First-principles data

The reaction O-H* + Hf(MeCp)2Me(OMe) → O-Hf(MeCp)2Me* + MeOH (Hf(MeCp)2Me(OMe) = methoxo(methyl)bis(methylcyclopentadienyl)hafnium) at a full inhibitor layer of trimethoxy(propyl)silane (bound by Si(nPr)(OMe)3 + H* → SiC5H13O2* + CH4O; 2.8 per nm²) on amorphous SiO₂ with 4.1 OH/nm² (slab cell with a surface area of 1.45 nm²) was studied in optB88-vdW//r2SCAN+rVV10 (remark: not checked against measurements; from a constrained structure, not a true saddle; one patch of a glass that a learned potential made; the slab has a lower form), where its transition-state energy relative to the separated reactants equals 3.40 eV, its reaction barrier from the adsorbed state equals 4.40 eV and its inhibitor-induced shift in transition-state energy (inhibited minus uninhibited surface, each at its best site) equals 4.57 eV.

Within rev-vdW-DF2//r2SCAN+rVV10, the reaction MoOF4 → MoOF3* + F* on amorphous Si₃N₄ with 4.3×10¹⁴ cm⁻² NH₂ and 4.3×10¹⁴ cm⁻² NH (slab cell with a surface area of 1.16 nm²) (remark: r2SCAN+rVV10 missed its lab check on barriers; its edge-sharing tetrahedra may be unusually reactive; one patch of a glass that a learned potential made; the slab has a lower form) is found to have a transition-state energy relative to the separated reactants of -0.27 eV.

Within rev-vdW-DF2//r2SCAN+rVV10, the reaction [C6H17N2Si]* + RuCp2 → C5H5* + [C6H17N2Si]Ru(C5H5)* (RuCp2 = bis(cyclopentadienyl)ruthenium) at a full inhibitor layer of bis(dimethylamino)dimethylsilane (bound by SiMe2(NMe2)2 → SiC6H17N2* + ½ H2; 1.9 per nm²), less one molecule per cell, on bare Ru(0001) surface (slab cell with a surface area of 1.57 nm²) (remark: not checked against measurements; from a constrained structure, not a true saddle) is found to have a transition-state energy relative to the separated reactants of 0.67 eV and a reaction barrier from the adsorbed state of 1.58 eV.